Calculated properties

According to r2SCAN, In substituting for Cu at the Σ5 (310)[001] symmetric tilt grain boundary in θ-CuAl2 (one solute atom per 0.91 nm²) (remark: not checked against measurements) has a ΔE_seg for the lowest-energy segregation site, bulk CuAl₂ substitutional reference (negative = attractive) of -0.30 eV.
At the r2SCAN level, W_Cu at the Al-terminated θ-CuAl₂(001)/N-terminated WC-type TaN(0001) coincidence interface (substituting on the most open Cu site, one solute atom per 1.08 nm², matched at 3:15 surface cells, rotated by 15°, TaN strained by 0.1% and -3.7%) (remark: not checked against measurements; an idealized interface, with no sites tried inside the TaN) shows a segregation energy E_seg (zero: solute substituting in bulk CuAl₂, negative: bound) of -1.02 eV.